Simulation summary

Compound	System	Method	Remark	Lower bound on the base-10 logarithm of the uptake rate on W(110) relative to Si₃N₄ at 150 °C	Lower bound on the base-10 logarithm of the uptake rate on W(110) relative to Si₃N₄ at 250 °C	Lower bound on the base-10 logarithm of the uptake rate on W(110) relative to Si₃N₄ at 350 °C	Maximum log10 ratio of uptake rates, W(110) over Si₃N₄, at 150 °C (upper bound)	Maximum log10 ratio of uptake rates, W(110) over Si₃N₄, at 250 °C (upper bound)	Maximum log10 ratio of uptake rates, W(110) over Si₃N₄, at 350 °C (upper bound)
bare W(110) versus amorphous Si3N4 with 4.3 NH2 and 4.3 NH per nm²	initial uptake of dichlorobis(cyclopentadienyl)hafnium after the inhibitor acetic acid (100 Pa; a full layer wherever it stays), precursor at 10 Pa	transition-state theory on optB88-vdW//r2SCAN+rVV10 (no better than guessing on published processes)	r2SCAN+rVV10 missed its lab check on sticking probabilities; first steps on ideal surfaces, not a film's selectivity; one patch of a glass that a learned potential made; the limits are for a further step that takes 1 s or no time; the reference surface relaxed to a lower form; the slab has a lower form; this approach missed its lab check on selectivity; uptake on Si3N4 is rough; uptake on W(110) may be too low	-40.5	-32.6	-27.3	-26.7	-21.5	-17.9